[r²SCAN+rVV10] HF adsorbed on bare cubic TaN(100), distorted, coverage 0.65 per nm², reacted: split into F (on Ta) and H (on Ta), 1 F-H bond opened (remark: the thin slab distorts; the surface is metastable, as it has a lower form): Ec^nl contribution to E_ads = -0.08 eV
[r²SCAN+rVV10] one Ni adatom on unsupported monolayer 1H-MoS2 with both S sites of one vertical column occupied by O, adsorption minimum, periodically repeated 81-atom sheet: highest occupied eigenvalue aligned to the electrostatic vacuum potential on the atom's side = -5.47 eV, LUMO energy relative to the vacuum level on the atom's side = -4.29 eV
[optB88-vdW//rev-vdW-DF2] the reaction Al(N(CH3)2)* → Al* + N(CH3)2* on Mo(111) (remark: this method puts whole depositions too far uphill): ΔE_rxn (species adsorbed separately) = -0.03 eV
[r²SCAN+rVV10 on rev-vdW-DF2 geometries] pristine (001) facet of monoclinic-phase HfO2, ordered monolayer of the thiol C11H24OS (R-SH → RS* + H*, R = 11-hydroxyundecyl, H* on a surface anion), Γ = 2.53 molecules nm⁻², 2/cell (remark: this kind of calculation missed its lab check; such changes were mostly too negative; includes a rearrangement of the surface): vacuum level shift ΔE_vac on coating, excluding band bending = -1.09 eV